DFT results

Compound	Case	Theory	Remark	log10 of the surface reaction rate constant relative to the adsorbed state, k in s⁻¹, T = 250 °C
Ru(0001) surface with a full monolayer of hydrogen adsorbed at fcc sites	reaction MoO2Cl2 → MoOCl2* + O*, lateral cell area 1.01 nm², under 10 Pa of gas	transition-state theory on optB88-vdW//r2SCAN+rVV10	r2SCAN+rVV10 missed its lab check on sticking probabilities; another reaction may be faster	0.8